Simulation summary

Formula & Symmetry & System & Theory & Result \\
\hline
ZrSHCl & R3m & +2.4% uniaxial strain along [1-100], other dimensions held & r2SCAN+D3(BJ) & strain-induced change in total energy 5.199 meV atom⁻¹; tension-positive uniaxial stress 3.981 GPa \\
RuN$_2$ & Pnnm, No. 58 & uniaxial strain ∥ [001]: +1.5% & r2SCAN & strain-induced change in total energy 2.307 meV atom⁻¹; tension-positive uniaxial stress 5.509 GPa \\
La$_2$Zn$_2$PSbO$_2$ & P4mm, No. 99 & uniaxial strain ∥ [100]: +1.5% & PBEsol & strain-induced change in total energy 1.663 meV atom⁻¹; tension-positive uniaxial stress 1.894 GPa \\
TiRhAs & F-43m, No. 216 & uniaxial strain ∥ [111]: +2% & PBEsol & strain-induced change in total energy 3.913 meV atom⁻¹; tension-positive uniaxial stress 3.812 GPa \\
spinel Ni$_2$GeO$_4$ & - & (001) biaxial strain, ε = -2% & rigid-ion Morse (force field) & strain-induced change in total energy 7.612 meV atom⁻¹; ⟨σ$_∥$⟩ (tension positive) -6.247 GPa \\
alpha-GaN & - & (10-10) biaxial strain, ε = +2% & GFN1-xTB (tight binding) & strain-induced change in total energy 6.248 meV atom⁻¹; ⟨σ$_∥$⟩ (tension positive) 3.754 GPa \\
Ba$_3$Au$_2$Zn$_2$As$_4$ & P-3m1, No. 164 & uniaxial strain ∥ [1-100]: +1.5% & PBEsol & strain-induced change in total energy 1.452 meV atom⁻¹; tension-positive uniaxial stress 1.316 GPa \\
Ba2CuAgCd2S5 & Cm & +1.5% biaxial strain in the (001) plane & r2SCAN & strain-induced change in total energy 3.058 meV atom⁻¹; ⟨σ$_∥$⟩ (tension positive) 1.359 GPa \\